Calculated properties

Within diffusion Monte Carlo on cohesion (with LDA's fixed nodes), LiAsF₆ (R3̄) is found to have a cohesive energy by diffusion Monte Carlo of 3.87 eV per atom.

Ca₂Si (Fm3̄m) was studied in diffusion Monte Carlo on cohesion (with LDA's fixed nodes), where its cohesive energy by diffusion Monte Carlo equals 3.23 eV per atom.

Na₂CBr (Immm) was studied in diffusion Monte Carlo on cohesion (with LDA's fixed nodes), where its cohesive energy by diffusion Monte Carlo equals 3.59 eV per atom.

Within diffusion Monte Carlo on cohesion (with LDA's fixed nodes), As₂Te₂Se (R3̄m) is found to have a cohesive energy by diffusion Monte Carlo of 2.62 eV per atom.

Within diffusion Monte Carlo on cohesion (with LDA's fixed nodes), Be₁₃Si₃B₆C₂ (I4̄3m) is found to have a cohesive energy by diffusion Monte Carlo of 4.57 eV per atom.

CsSb (P2₁2₁2₁) was studied in diffusion Monte Carlo on cohesion (with LDA's fixed nodes), where its cohesive energy by diffusion Monte Carlo equals 2.27 eV per atom.

Within diffusion Monte Carlo on cohesion (with LDA's fixed nodes), AlN (F-43m) is found to have a cohesive energy by diffusion Monte Carlo of 5.78 eV per atom. Experiment gives AlN (P63mc) a cohesive energy of 1113 kJ/mol (heats of formation).

Within diffusion Monte Carlo on cohesion (with LDA's fixed nodes), TeClF₃ (P4₁) is found to have a cohesive energy by diffusion Monte Carlo of 2.74 eV per atom.

Within diffusion Monte Carlo on cohesion (with LDA's fixed nodes), CaAlO(AsO₄) (C2/c) is found to have a cohesive energy by diffusion Monte Carlo of 5.41 eV per atom.

Be₁₃C₅N₂ (P3̄m1) was studied in diffusion Monte Carlo on cohesion (with LDA's fixed nodes), where its cohesive energy by diffusion Monte Carlo equals 5.05 eV per atom.

Mg₃B₂I₁₂ (P3̄) was studied in diffusion Monte Carlo on cohesion (with LDA's fixed nodes), where its cohesive energy by diffusion Monte Carlo equals 2.69 eV per atom.

Cs₄(CN)I₃ (R3m) was studied in diffusion Monte Carlo on cohesion (with LDA's fixed nodes), where its cohesive energy by diffusion Monte Carlo equals 3.52 eV per atom.

Within diffusion Monte Carlo on cohesion (with LDA's fixed nodes), Ca₅As₈ (C2/m) is found to have a cohesive energy by diffusion Monte Carlo of 3.43 eV per atom.

Within diffusion Monte Carlo on cohesion (with LDA's fixed nodes), Be7SiB2C2 (Fd-3m) is found to have a cohesive energy by diffusion Monte Carlo of 4.66 eV per atom.

BaSrI4 (P21/m) was studied in diffusion Monte Carlo on cohesion (with LDA's fixed nodes), where its cohesive energy by diffusion Monte Carlo equals 3.66 eV per atom.

Ca₃P₂ (R3̄c) was studied in diffusion Monte Carlo on cohesion (with LDA's fixed nodes), where its cohesive energy by diffusion Monte Carlo equals 3.69 eV per atom.